We ran transition-state theory on rev-vdW-DF2//r²SCAN+rVV10 (no better than guessing on published processes) on the initial uptake of MoCl5 after the inhibitor C6H6 (100 Pa; a layer with a one-molecule gap in each cell wherever it stays) on clean Mo(110) vs. amorphous SiO2 with 4.1 OH/nm² (precursor pressure of 10 Pa) (remark: this method missed its lab check on sticking probabilities; first steps on ideal surfaces, not a film's selectivity; one patch of a glass that a learned potential made; the slab has a lower form; this approach missed its lab check on selectivity; uptake on Mo(110) may be too high; uptake on SiO2 may be too low) and found that its log10 of the relative uptake rate on Mo(110) versus SiO2 at 250 °C is 2.0, its log10 of the relative uptake rate on Mo(110) versus SiO2 at 400 °C is 2.5 and its log10 of the relative uptake rate on Mo(110) versus SiO2 at 550 °C is 2.8.